Within r²SCAN, Al$_{2}$Ag$_{2}$SO$_{3}$ [Pc, no. 7] is found to have a hole conductivity effective mass (directional harmonic mean) of 2.393 m_0, a highest Γ-point phonon frequency of the simulation cell of 898.5 cm^-1 and an AgAlO$_{2}$–AgAlS$_{2}$ mixing energy (Pna21 endmembers as reference) of -4.533 meV atom⁻¹.
Within r²SCAN, MgCa$_{3}$PNI$_{2}$ [Pm, no. 6] (remark: doubtful) is found to have a hole conductivity effective mass (directional harmonic mean) of 0.740 m_0.
CaBiO3 [R3] was studied in r²SCAN, where its hole conductivity effective mass (directional harmonic mean) equals 2.190 m_0.
Sn$_{2}$Pb$_{4}$S$_{2}$Te$_{3}$Se [C2, no. 5] was studied in r²SCAN (remark: doubtful), where its hole conductivity effective mass (directional harmonic mean) equals 0.119 m_0.
ZrSi4C5 [I-4] was studied in r²SCAN, where its hole conductivity effective mass (directional harmonic mean) equals 1.290 m_0.
MgZnCd2Te2Se2 [Cm] was studied in PBEsol+D3(BJ), where its hole conductivity effective mass (directional harmonic mean) equals 0.203 m_0.
Within DFT-LDA, GaCu$_{2}$BS$_{4}$ [I$\bar{4}$, no. 82] is found to have a hole conductivity effective mass (directional harmonic mean) of 0.856 m_0 and a CuBS$_{2}$–CuGaS$_{2}$ mixing energy (I$\bar{4}$2d endmembers as reference) of 10.07 meV atom⁻¹.
Within r²SCAN, SnKSb [R3m, no. 160] is found to have a hole conductivity effective mass (directional harmonic mean) of 0.312 m_0.
CdCu$_{2}$SiSeSTe$_{2}$ [P1, no. 1] was studied in HLE17, where its hole conductivity effective mass (directional harmonic mean) equals 0.364 m_0.
Within DFT-LDA, KBrCl2 [P63/mmc] is found to have a hole conductivity effective mass (directional harmonic mean) of 1.994 m_0, an elastic modulus C$_{11}$ of 14.34 GPa, an elastic modulus C$_{12}$ of 11.41 GPa, an elastic modulus C$_{13}$ of 14.23 GPa and an elastic modulus C$_{33}$ of 31.00 GPa.
SnZn$_{4}$SiO$_{8}$ [F$\bar{4}$3m, no. 216] was studied in r²SCAN (remark: doubtful), where its hole conductivity effective mass (directional harmonic mean) equals 2.371 m_0.
Within r2SCAN+D4, AgZnCl$_{3}$ [P$\bar{3}$1m, no. 162] (remark: doubtful) is found to have a hole conductivity effective mass (directional harmonic mean) of 2.479 m_0.
Within DFT-LDA, Cs2MgSnTe4 [I-42m] is found to have a hole conductivity effective mass (directional harmonic mean) of 0.459 m_0.
HfGe$_{2}$Si$_{3}$N$_{8}$ [R$\bar{3}$m, no. 166] was studied in GLLB-SC, where its hole conductivity effective mass (directional harmonic mean) equals 0.585 m_0.
PbGeSi$_{4}$ [Imm2, no. 44] was studied in r²SCAN (remark: doubtful: the gap is so narrow that the bands may be inverted), where its hole conductivity effective mass (directional harmonic mean) equals 0.125 m_0.
Within GGA-PBEsol, ZnCdMg$_{2}$Te$_{4}$ [Pmm2, no. 25] is found to have a hole conductivity effective mass (directional harmonic mean) of 0.318 m_0, a modulus of rigidity (Hill average) of 14.29 GPa, a Young's modulus E in the Hill approximation of 38.35 GPa, a Poisson's ratio from the Hill-averaged bulk and shear moduli of 0.341 and a v$_{L}$ (polycrystal) of 3.530 km/s.